Calculated properties

tetradymite-type Sb2SeTe2 [R-3m, No. 166], -1% (0001) biaxial strain
functional: SevenNet-l3i5+D3(BJ) (machine-learned potential)
ΔE vs. the undeformed cell: 0.998 meV atom⁻¹
average in-plane stress (tensile positive): -0.548 GPa

cubic perovskite CsCdF3 [Pm-3m], +1% uniaxial strain along [110]
functional: GGA-PBEsol
ΔE vs. the undeformed cell: 0.238 meV atom⁻¹
uniaxial stress (tension positive): 0.621 GPa

Zr4CN3 [R-3m, No. 166], +0.75% (10-10) biaxial strain
functional: PET-OMAD-S (machine-learned potential)
ΔE vs. the undeformed cell: 1.787 meV atom⁻¹
average in-plane stress (tensile positive): 3.173 GPa

4H-zinc sulfide, -0.75% (0001) biaxial strain
functional: PET-MAD-S 1.6 (machine-learned potential)
ΔE vs. the undeformed cell: 1.060 meV atom⁻¹
average in-plane stress (tensile positive): -1.167 GPa

ordered In0.5GaAl0.5O3 [R3, No. 146], +1% strain along [1-100], no Poisson relaxation
functional: SevenNet-0 (machine-learned potential)
ΔE vs. the undeformed cell: 1.022 meV atom⁻¹
uniaxial stress (tension positive): 3.086 GPa

Ge2BiSb3Te8 [Cm, No. 8], [100] axis strained uniaxially by -1.6%
functional: GGA-PBEsol
ΔE vs. the undeformed cell: 1.218 meV atom⁻¹
uniaxial stress (tension positive): -0.773 GPa

TiSSe, sheet, -2.4% uniaxial strain in its plane, at right angles to a shortest lattice vector
functional: MACE-MPA-0 (machine-learned potential)
ΔE vs. the undeformed cell: 4.956 meV atom⁻¹
uniaxial stress (tension positive): -1.898 N/m

ordered Ta0.5Nb0.5Ru [P4/mmm, No. 123], -1.2% (001) biaxial strain
functional: PET-OMat-S (machine-learned potential)
ΔE vs. the undeformed cell: 4.468 meV atom⁻¹
average in-plane stress (tensile positive): -3.711 GPa

FePtNi6 [Fm-3m, No. 225], -2% (111) biaxial strain
functional: EAM (force field)
ΔE vs. the undeformed cell: 11.79 meV atom⁻¹
average in-plane stress (tensile positive): -8.949 GPa

Hf3ZrO8 [Pmm2], +0.8% biaxial strain in the (100) plane
functional: GGA-PBEsol
ΔE vs. the undeformed cell: 1.120 meV atom⁻¹
average in-plane stress (tensile positive): 2.367 GPa

Hf2ZrTaO8 [Pmm2], +1% biaxial strain in the (001) plane, other dimensions held
functional: GGA-PBE
ΔE vs. the undeformed cell: 3.741 meV atom⁻¹
average in-plane stress (tensile positive): 5.690 GPa

BaSrMgReO6 [F-43m, No. 216], [001] axis strained uniaxially by +0.75%
functional: PET-OMat-S (machine-learned potential)
ΔE vs. the undeformed cell: 0.346 meV atom⁻¹
uniaxial stress (tension positive): 1.082 GPa

four-layer hexagonal barium ruthenate, biaxially strained by +3% in the (0001) plane, cell otherwise fixed
functional: GGA-PBEsol
ΔE vs. the undeformed cell: 20.31 meV atom⁻¹
average in-plane stress (tensile positive): 7.780 GPa

Na4FeO3 [Cc, No. 9], [001] axis strained uniaxially by +1%
functional: PET-OMat-S (machine-learned potential)
ΔE vs. the undeformed cell: 0.290 meV atom⁻¹
uniaxial stress (tension positive): 0.595 GPa

MnFe2Pt3Ni6 [Pmm2, No. 25], +3% shear deformation between [001] and [100]
functional: SevenNet-l3i5 (machine-learned potential)
ΔE vs. the undeformed cell: 2.970 meV atom⁻¹
tangential stress: 2.573 GPa

macedonite (lead titanate), -2% (001) biaxial strain
functional: r²SCAN
ΔE vs. the undeformed cell: 5.150 meV atom⁻¹
average in-plane stress (tensile positive): -3.211 GPa